r2SCAN shifted to the HSE06 gap with spin–orbit coupling gives C6H16N2O6P2Pb in #15 a long-wavelength index of refraction of 1.71, an optical dielectric constant of 2.91, a refractive index n (λ = 589 nm) of 1.73, a long-wavelength birefringence of 0.038, a birefringence value (Δn) at λ = 589 nm of 0.040 and an Abbe's number of 39.

DFT-r2SCAN predicts that In5Ga4Bi2 in #12 has an electric field gradient V_zz at Bi of 15.8 ×10²¹ V/m², a η_Q(Bi) of 0.19, an absolute value of the nuclear quadrupole coupling constant of bismuth of 161 MHz and a highest zero-field quadrupole resonance frequency of the Bi nuclei of 26.8 MHz.

DFT-r2SCAN gives ScW6Mo5 in #71 a heat of formation of 0.06 eV/atom.

r2SCAN+rVV10 predicts that VTeSe4 in P-1 has a heat of formation of -0.36 eV/atom.

DFT-r2SCAN predicts that Y2Co3NiP4 in #115 (remark: metallic, and in good metals electrons carry most of the heat) has a Pugh's ductility index (B/G) of 1.81, a longitudinal sound velocity of 6.62 km s⁻¹, a v_t of 3.74 km s⁻¹, an average speed of sound of 4.16 km s⁻¹, a Debye temperature T_D of 515 K and a κ_min of 1.4 W m⁻¹ K⁻¹.

r2SCAN+U gives Al2VF9 in #164 a minimum Al–F interatomic distance of 1.80 Å and a minimum V–F interatomic distance of 1.93 Å.

DFT-r2SCAN gives Cs2TlZn2F7 in #139 a splitting of the top two valence bands of 0.52 eV.

r2SCAN+rVV10 gives LiPdCl4 in #2 a C24 of -0.7 GPa, a C25 of -1.2 GPa, a C26 of 1.5 GPa, a C34 of -0.6 GPa, a C35 of -0.6 GPa and a C36 of -0.9 GPa.